## Cl-terminated Si(100)-(2×1) (one Cl per dimer atom), surface Si atom (bonded to Cl and 2 Si, and to N of the adsorbate; 1.5 Å below the adsorbate-free surface's top heavy atom) beside reacted NF3 (split into N (on Si) and 3 × F (on Si)), coverage 0.85 per nm²
r2SCAN on r2SCAN+rVV10 geometries results
remark: other products may be lower
ground-state q_Bader(Si): 1.84 e
Bader charge of Si with the core hole (hole charge included): 0.81 e

## CoSi2(111) (bare, Si-Co-Si termination), surface Si atom (bonded to 3 Co and 3 Si, and to N of the adsorbate; 0.1 Å below the adsorbate-free surface's top heavy atom) beside intact adsorbed pyridine, coverage 0.91 per nm²
r2SCAN on r2SCAN+rVV10 geometries results
ground-state q_Bader(Si): 0.89 e
Bader charge of Si with the core hole (hole charge included): 0.07 e

## zinc-blende Si0.5Ge0.5, missing Ge atom (v_Ge), an ordered alloy, charge 0
DFT-r2SCAN results
remark: metastable, as the same atoms form a lower defect
Q_Si (Bader, single atom at r = 2.0 Å from the defect centre): 0.22 e
⟨q_Bader⟩ over 3 Si atoms at 2.1 Å from the defect centre: 0.21 e
⟨q_Bader⟩ over 2 Ge atoms at 3.6 Å from the defect centre: -0.24 e
⟨q_Bader⟩ over 2 Ge atoms at 3.7 Å from the defect centre: -0.25 e
⟨q_Bader⟩ over 8 Ge atoms at 3.9 Å from the defect centre: -0.35 e
Q_Si (Bader, single atom at r = 4.7 Å from the defect centre): 0.36 e

## amorphous SiO2 surface at a coverage of 4.1 OH per nm², Si atom (in a molecule with no bond to the surface; bonded to 3 O and C) of intact adsorbed Si(nPr)(OMe)3, coverage 0.69 per nm²
r2SCAN on r2SCAN+rVV10 geometries results
remark: one small patch, and a learned potential made the glass; the surface is metastable, as it has a lower form
ground-state q_Bader(Si): 3.08 e
Bader charge of Si with the core hole (hole charge included): 2.89 e
adsorbate's uptake of Bader electrons in response to core ionisation (overstates the charge transfer): 0.07

## β-Si3N4 in P63/m, P on Si's site next to a vacancy of N, charge +2, on the N site with 3 Si at 1.73 to 1.74 Å, atom: Si with 3 N at 1.70 to 1.73 Å, 1.8 Å from the defect
DFT-r2SCAN results
remark: the vacancy's electrons may be shared out unevenly
Si Bader charge q (ground state): 2.69 e
change in Si Bader charge relative to the perfect crystal: -0.39 e

## sinoite (disilicon dinitride oxide), H–vacancy defect pair (H_i–v_Si), charge -3
DFT-r2SCAN results
Q_Si (Bader, single atom at r = 3.1 Å from the defect centre): 3.10 e
⟨q_Bader⟩ over 2 Si atoms at 3.2 Å from the defect centre: 3.10 e
Q_N (Bader, single atom at r = 3.3 Å from the defect centre): -2.31 e
Q_Si (Bader, single atom at r = 3.3 Å from the defect centre): 3.11 e
Q_O (Bader, single atom at r = 3.3 Å from the defect centre): -1.64 e
Q_N (Bader, single atom at r = 3.4 Å from the defect centre): -2.31 e

## wurtzite GaN in P63mc, Si on N's site, charge -1, atom: Si with 4 Ga at 2.19 to 2.20 Å, part of the defect
DFT-r2SCAN results
Si Bader charge q (ground state): -0.16 e

## bare NiSi(010), in the setting Pnma, whose b is the shortest axis, surface Si atom (bonded to 4 Ni and Si, and to O of the adsorbate; 0.2 Å above the adsorbate-free surface's top heavy atom) beside intact adsorbed OH, coverage 0.89 per nm²
r2SCAN on r2SCAN+rVV10 geometries results
remark: the thin slab distorts; the surface is metastable, as it has a lower form
ground-state q_Bader(Si): 1.11 e
Bader charge of Si with the core hole (hole charge included): 0.44 e

## 4H-carborundum, O–C defect pair (O_i–C_i), 4H polytype, charge +2, on the C site with 4 Si at 1.88 to 1.90 Å
DFT-r2SCAN results
Q_Si (Bader, single atom at r = 2.8 Å from the defect centre): 2.84 e
⟨q_Bader⟩ over 3 C atoms at 3.2 Å from the defect centre: -2.70 e
Q_C (Bader, single atom at r = 3.3 Å from the defect centre): -2.74 e
⟨q_Bader⟩ over 2 Si atoms at 3.3 Å from the defect centre: 2.74 e
⟨q_Bader⟩ over 2 C atoms at 3.8 Å from the defect centre: -2.75 e

## AlN (aluminium nitride) in #186, Si replacing Al at the I_1 fault, (0001) plane,, charge +1
DFT-r2SCAN results
Bader charge of Si at the site nearest the fault plane: 3.14 e
d_NN(Si), site closest to fault plane: 1.777 Å
silicon Bader net charge away from the fault (bulk-like site): 3.15 e
nearest-neighbor distance of Si far from the fault: 1.777 Å

## amorphous Al2O3 surface at a coverage of 7.2 OH per nm², Si atom (bonded to 2 H and I, and to O of the surface) of intact adsorbed SiH2I2, coverage 0.90 per nm²
r2SCAN on r2SCAN+rVV10 geometries results
remark: one small patch, and a learned potential made the glass; the surface is metastable, as it has a lower form; partly dissociated, with a bond stretched by over 18%; a bond of the surface opens
ground-state q_Bader(Si): 2.54 e
Bader charge of Si with the core hole (hole charge included): 1.52 e
adsorbate's uptake of Bader electrons in response to core ionisation (overstates the charge transfer): 0.23